Simulation summary

Cu₂Li₄SbAsS₈ in P4̄, tetragonal; an optimally tuned hybrid (PBE-based); tuned share of exact exchange at short range 24.4 %; spread of the Wannier function that it's tuned on 0.82 Å²
Sr3PbO4 in Fmm2; an optimally tuned hybrid (PBE-based); tuned share of exact exchange at short range 22.7 %; spread of the Wannier function that it's tuned on 2.38 Å²
ThSr₂Si₄O₁₂ in P4/nbm, tetragonal; an optimally tuned hybrid (PBE-based); tuned share of exact exchange at short range 33.7 %; spread of the Wannier function that it's tuned on 0.99 Å²
NaLi3TiTeSe3 in Pnma; an optimally tuned hybrid (PBE-based); tuned share of exact exchange at short range 38.6 %; spread of the Wannier function that it's tuned on 2.94 Å²
cristobalite-type BAsO₄; an optimally tuned hybrid (PBE-based); tuned share of exact exchange at short range 32.7 %; spread of the Wannier function that it's tuned on 1.72 Å²
Cs₂SbOF₅ in Cm, monoclinic; an optimally tuned hybrid (PBE-based); tuned share of exact exchange at short range 28.6 %; spread of the Wannier function that it's tuned on 1.68 Å²
BeTiAs₂O₈ in I4̄, tetragonal; an optimally tuned hybrid (PBE-based); tuned share of exact exchange at short range 33.3 %; spread of the Wannier function that it's tuned on 1.50 Å²
Sn3SiO4(PO4)2 in P1; an optimally tuned hybrid (PBE-based); tuned share of exact exchange at short range 32.8 %; spread of the Wannier function that it's tuned on 0.87 Å²